DFT results

At the r2SCAN+rVV10 on rescaled r2SCAN geometries level, S trapped at a vacancy of Pt in PtAl2 in Fm-3m (S next to 8 Al, including the vacancy's formation, S taken from H2S with release of H2, removed Pt referred to the pure element) (remark: not checked against measurements) shows a heat of solution without zero-point correction of 1.25 eV and an E$_{sol}$ incl. r2SCAN ZPE of 1.14 eV.

According to r2SCAN+rVV10, a lone sulfur adatom on otherwise adsorbate-free β-Si$_3$N$_4$(0001) (remark: not checked against measurements; the surface is metastable, as it has a lower form; one such structure, met by chance) has an adsorption energy relative to the gas-phase atom after incorporation into or restructuring of the surface of -4.296 eV.